{"compound": "α-cristobalite SiO2 cut along the (101) plane and hydroxylated to 4.9 Q³ Si–OH groups per nm²", "system": "etch step (*O)2SiF2 + MeOH(g) → (*O)SiF2(OCH3) + *OH (MeOH breaking the Si-O back bond; once the site has reacted with 1 HF), supercell cross-section 1.63 nm²", "method": "HSE06-D3(BJ)//r2SCAN+rVV10 with a ωB97M-V cluster correction", "remark": "r2SCAN+rVV10 missed its lab check on barriers; a higher saddle may lie on the way", "activation barrier relative to the adsorbed reactants [eV]": 1.35, "transition-state energy minus the sum of the isolated reactant energies [eV]": 0.56, "energy barrier for the reverse reaction [eV]": 0.65}